When a neutral Pt vacancy (site 3 of 3) in VPt5Ni6 (Immm) (36-atom cell) is calculated with TM, the density of states within about 0.4 eV of the Fermi level is 1.368 states/eV per atom.
We ran MACE-MPA-0 (machine-learned potential) on tetragonal Ca$_5$Ag$_4$Zn (P4/mmm) and found that its formation energy is -0.32 eV/atom.